crystal	symmetry	case	theory	remark	result
ZrMoTi2Si4	Pm	-	optPBE-vdW	-	formation energy -0.58 eV per atom
BaCuP	P-6m2	-	LDA	-	bulk modulus 72 GPa
NOClF4	I4cm	-	PBEsol+D3(BJ)	-	volume 12.6 Å³ per atom
GaBPSb	I212121	-	revTPSS	doubtful: it includes the strain energy of another functional's geometry	formation energy 0.06 eV per atom
AgZrPO5	C2/c	-	PBEsol	-	mean electron effective mass 0.55 electron masses
Hf2InN	P63/mmc	biaxially strained by +2% in the (11-20) plane	HSE06	-	lowest optical phonon at the zone centre (negative if imaginary) 47.72 cm⁻¹
MgZn2F6	P-31m	P = 16 GPa	r2SCAN	-	lowest optical phonon at the zone centre (negative if imaginary) 21.21 cm⁻¹; mean electronic relative permittivity 2.302; long-wavelength refractive index (mean over directions) 1.517
PbSn2ZnS4	Cm	biaxially strained by +1.5% in the (100) plane	r2SCAN	-	computed smallest direct gap 1.453 eV
TiTaNi2Si2	Amm2	-	HSE06	-	computed band gap 0.00 eV
PtMgIn	F-43m	-	PBEsol	-	density of states within about 0.4 eV of the Fermi level 0.429 states/eV per atom; highest zone-centre vibration of the computed cell 242.3 cm⁻¹
LaLu3S4TeSe	P1	-	SG4	-	energy of mixing from Lu4S4TeSe and La4S4TeSe in the C2/m structure 19.15 meV/atom
ordered CdS0.6Te0.4	Imm2	-	BLYP+U	-	computed smallest direct gap 0.223 eV